First-principles data

Task: estimate the RPA@r2SCAN result for S1 Se3 [P1, #1] (remark: doubtful: it includes the strain energy of another functional's geometry).
Answer: energy of mixing from Se and S in the C2221 structure 7.782 meV/atom